Computed values

At the DD-RSH-CAM+SOC level, SrPbWMoO8 (space group I-4) (on the lattice of BaSrWMoO8) shows a calculated smallest direct gap of 6.086 eV.
According to SevenNet-l3i5 (machine-learned potential), NbCoNiAl (space group F-43m) (+1% uniaxial strain along [111]) (remark: without LO-TO splitting) has an ω_max(Γ) of 256 cm⁻¹.
At the DFT (PBEsol) level, BaNiRhP2 (space group I-4m2) shows a V/N of 18.5 Å³ per atom.
According to DFT (PBEsol), ordered Ga0.2Al0.8N (space group I-4, no. 82) (at p = 5 GPa) has a calculated smallest direct gap of 3.580 eV.
According to HSE12, Fr2WOCl5 (space group I4mm, no. 107) (under biaxial strain of +1% in the (001) plane) has an E_strain of 0.355 meV atom⁻¹ and a mean in-plane stress σ∥ (positive = tensile) of 0.120 GPa.
At the DFT (PBEsol) level, Cu2In2Sn (space group P-3m1, no. 164) (remark: without LO-TO splitting) shows an ω_max(Γ) of 148 cm⁻¹.
At the SevenNet-0 (machine-learned potential) level, MgRuCoSi (space group F-43m) shows a longitudinal wave velocity of the polycrystalline aggregate of 6.145 km s⁻¹, an aggregate shear-wave velocity VS of 2.687 km s⁻¹ and an elastic Debye temperature θD of 387.2 K.
At the DFT (PBEsol) level, Sc2InN3 (space group P-3m1, no. 164) (at p = 4 GPa) shows a softest optical mode frequency at q = 0 (negative if unstable) of 126.3 cm⁻¹, a lattice thermal conductivity at room temperature, averaged over x, y and z of 15.10 W/(m K), a lattice thermal conductivity κ⊥ (normal to c) at room temperature of 16.94 W/(m K), a c-axis phonon thermal conductivity κph at room temperature of 11.43 W/(m K) and a mean phonon thermal conductivity κph at room temperature, excluding phonon-isotope scattering of 15.12 W/(m K).
At the AM05 level, Mg4STe2Se (space group Pm, no. 6) (remark: doubtful: it includes the strain energy of another functional's geometry) shows a Mg4STe3–Mg4SSe3 mixing energy (Amm2 endmembers as reference) of 15.13 meV atom⁻¹.
At the r2SCAN meta-GGA level, stannite-type Cu2ZnGeSe4 (same cell size and shape as Cu2ZnSnSe4) shows a calculated energy band gap of 0.00 eV. In experiments on unstrained Cu2ZnGeSe4 (tetragonal), the band gap is 1.63 eV.
According to PET-MAD-S 1.6 (machine-learned potential), K2Li4AsSb (space group Pmm2, no. 25) has a V/N of 25.1 Å³ per atom.
According to r²SCAN+rVV10, CaTe (space group F-43m, no. 216) (at p = 1.5 GPa) has an enthalpy difference with respect to the NiAs-type structure of 389.8 meV atom⁻¹.
At the DFT-LDA level, AuSn2Bi3 (space group Cc, no. 9) shows a calculated energy band gap of 0.00 eV.
At the HSE06 hybrid DFT level, NaCdP (space group P63/mmc, no. 194) shows a V/N of 22.9 Å³ per atom.
At the HSE06 hybrid DFT level, Ba3MoO6 (space group C2/m, no. 12) shows a V/N of 16.7 Å³ per atom.
At the DD-PBE0 level, cubic double perovskite Sr2AlTaO6 (at p = 2.5 GPa) shows a calculated smallest direct gap of 5.773 eV.